DFT results

At the r2SCAN+rVV10//rev-vdW-DF2 level, Nb(CH₃)₃Cl* → Nb(CH₃)₃* + Cl* on the Si-terminated NbSi₂(101̄2) surface (remark: the same calculation in rev-vdW-DF2 missed its lab check; the barrier may be far too high, as the path may not begin at the reactant's lowest pose) shows an activation energy from the adsorbed reactant of 0.47 eV.
At the LAK + Boltzmann transport with a constant relaxation time level, Ir2Al9 in P21/c (r2SCAN structure, axes a < b < c) (remark: the same calculation in r2SCAN missed its lab check on Hall coefficients for a constant mean free path; a component's sign depends on the scattering that is assumed) shows an orientationally averaged weak-field ordinary Hall coefficient at 295 K of 0.833 ×10⁻¹⁰ m³/C.